Simulation summary

Sr2SnPbO6 (P4mm) by DFT (PBEsol) => volume 14 A^3/atom
TaSi₅Ge₆ (P4̄m2) by DFT (PBEsol) => volume 22 A^3/atom
VFeBi (F-43m) by DFT (r2SCAN) (remark: without LO-TO splitting) => highest Γ-point phonon frequency 252 1/cm
Ti₃TaIrCu₅ (Amm2), at 8 GPa by DFT (PBEsol) => DOS within ~0.2 eV of EF 0.518 states/eV per atom
La₂SSe₂ (P6̄m2), +1.2% biaxial strain in the (10-10) plane by PET-MAD-S 1.6+D3(BJ) (machine-learned potential) => E_strain 1.526 meV per atom, average in-plane stress (σxx + σyy)/2 (tensile > 0) 0.625 GPa
cubic ZnTe, -2% biaxial strain in the (110) plane by GW (G0W0 from PBE) => theoretical minimum direct band gap 1.989 eV [expt.: unstrained ZnTe (cubic, F-43m): band gap 2.25 eV (300 K)]
BaCaZr2O6 (P4/mmm), at 10 GPa by PET-MAD-S 1.6 (machine-learned potential) => volume 14 A^3/atom
SrAlP (P4/nmm) by SevenNet-l3i5 (machine-learned potential) => E_f -0.7 eV atom⁻¹
VH₂ (I4/mmm), on the lattice of CrH2 by DFT (r2SCAN) (remark: doubtful: it relaxed to a cell whose proportions differ from the given one's by over 8%) => DOS within ~0.4 eV of EF 0.584 states/eV per atom, highest phonon frequency at q = 0 for the cell used in the calculation 1338 1/cm
Ra₂SrP₂O₈ (R3̄m) by revTPSS (remark: doubtful: it includes the strain energy of another functional's geometry) => E_f -2.9 eV atom⁻¹
Rb₂Sn₂O₅ (P4/mmm) by SevenNet-0 (machine-learned potential) (remark: without LO-TO splitting) => highest Γ-point phonon frequency 675 1/cm
RhCu (P-6m2), on the lattice of NiCu by DFT (PBEsol) => average nearest-neighbor distance ⟨dNN⟩ 2.467 angstrom, ⟨d⟩ from the Rh site to its 12 NNs 2.481 angstrom